crystal	case	functional	remark	A_iso(¹⁷⁷Hf) [MHz]	dipolar ¹⁷⁷Hf hyperfine coupling constant T (A∥ = a_iso + 2T) [MHz]
monoclinic HfO₂	titanium-fluorine pair (Ti_Hf–Fᵢ), charge -2, spin 1/2, about C1 symmetry, nucleus: Hf with 7 O at 2.06 to 2.24 Å, 3.37 Å from the atom with the most spin	r2SCAN on HSE06 geometries	hardly checked against measurements for such a metal; the isotropic part lacks core polarization	7.76	-0.23